{"compound": "a-InGaZnO4 obtained at a quenching rate of 270 K ps⁻¹", "system": "O atom (neighbours Ga at 1.86 Å (which has 5 O), Ga at 1.87 Å (3 O), Zn at 1.95 Å (5 O); 3.23 Å from the defect) at an O vacancy (charge 0; the missing O was bonded to 1 In, 2 Ga and 1 Zn; nearest metals Ga at 1.5 Å, Zn at 1.7 Å, Ga at 2.4 Å, In at 2.5 Å and In at 3.5 Å)", "method": "r²SCAN", "remark": "such values missed their lab check; a learned potential made the glass; the sign means little, as η is near 1", "nuclear quadrupole coupling constant C_Q of ¹⁷O [MHz]": 5.34, "ηQ": 0.90}